DFT results

Task: estimate the GGA-PBEsol result for orthorhombic Ca2Fe4B4ON in Cmmm.
Answer: bulk modulus 192 GPa

Task: estimate the LDA result for NaZnCl3 in R-3.
Answer: bulk modulus 41 GPa